Simulation summary

HSE06+D3 run on C4H4Cl2HgN2O (space group P21/c), at a pressure of 6 GPa finished: calculated band gap = 3.60 eV
PBEsol+SOC run on NpNi2Ge2 (space group P4/mmm), ε = +1.5% along [001], all other strain components zero (remark: doubtful: the result may owe much to the strain of another method's geometry) finished: density of states within about 0.4 eV of the Fermi level = 1.607 states/eV per atom
r²SCAN run on Ni2FeTaO6 (space group R3) finished: largest spin moment on one atom = 3.958 μB
HSE06 run on rhombohedral Bi (space group R-3m), -1% isotropic strain within the (10-10) plane finished: density of states within about 0.2 eV of the Fermi level = 0.045 states/eV per atom
GGA-PBEsol run on Co2TaN3 (space group C2/m) finished: formation energy = -0.25 eV/atom
mBEEF run on δ-Ni2Si, -2.25% isotropic strain within the (100) plane finished: density of states within about 0.4 eV of the Fermi level = 0.352 states/eV per atom
r²SCAN run on SrBi2O6 (space group P-31m) (remark: doubtful) finished: calculated smallest direct gap = 1.946 eV
GGA-PBEsol run on ZrFePt4 (space group F-43m) finished: volume = 16.4 Å³/atom